First-principles data

Calculations on the band of the symmetric Si-C stretch of CH3 bonded to Si (one mode per cell) at the reacting site after the step Hf-O-H* + SiMe3(NMe2) → Hf-O-SiMe3* + HNMe2 (earlier: HfCl4 binds at O-H and loses Cl as HCl, then H2O replaces the grafted group's Cl with OH, releasing HCl (three times)) on α-cristobalite SiO2(101) with 4.9 single silanols per nm² (1.6 nm² cell) with rev-vdW-DF2 (remark: another conformer than in r2SCAN+rVV10; the product may have lower forms) yield an average length of the bonds undergoing the stretching vibration of 1.874 Å.